Computed values

Pt4Ni5 (100) surface in No. 139, 7.8 Å thick layer by r²SCAN → surface energy 2.23 J/m2
CaS2O6, two-dimensional crystal by r2SCAN+D3(BJ) → ionization energy 8.56 eV
La3Ru2Sn7 in P2/m, In substituting for Sn (site 3 of 4), 1 in 14 by r2SCAN+SOC → density of states within about 0.4 eV of the Fermi level 0.597 states/eV per atom
InGaSe2 in No. 187, Mg incorporated on the Ga sublattice (MgGa) (next to 1 In and 3 Se), 1 out of 12 by r2SCAN+D3(BJ) → lattice constant a 3.908 Å, lattice constant c 32.64 Å, mean distance from the doped site to its 4 nearest neighbours 2.645 Å, change in volume per atom 0.175 %
Ta3VN4 (11-20) surface in No. 187, 5.8 Å thick layer by r²SCAN (remark: doubtful) → largest spin moment on one atom 1.113 μB
Ca2MgCu2 in P-3m1, Pb substituting for Mg, 1 in 6 by AM05 (remark: doubtful: it includes the strain energy of another functional's geometry) → substitution energy 0.01 eV
V2CrS4Se2 in No. 156, Br incorporated on the Se sublattice (Br_Se) (site 2 of 2), 1 out of 8 by DFT-LDA (remark: doubtful: it includes the strain energy of another functional's geometry) → substitution energy 1.21 eV
MgScGa6 in No. 123, Pb incorporated on the Ga sublattice (PbGa) (site 1 of 2), 1 out of 24 by GGA-PBEsol → substitution energy 0.74 eV
Ge4SeTe3 in No. 8, neutral Te-site vacancy (VTe) (site 1 of 3), vs. pure elements, 32 atoms/cell by GGA-PBEsol (remark: doubtful) → defect formation energy 2.19 eV
BaIrGe (100) surface in No. 129, 4.2 Å thick layer by HSE → theoretical band gap 0.00 eV
RuNi3Si8 in Fmmm, As substituting for Si, 1 in 16 by MACE-MPA-0 (machine-learned potential) → substitution energy 0.74 eV
TiTa5W6 in C2/m by GAM → density of states within about 0.4 eV of the Fermi level 0.894 states/eV per atom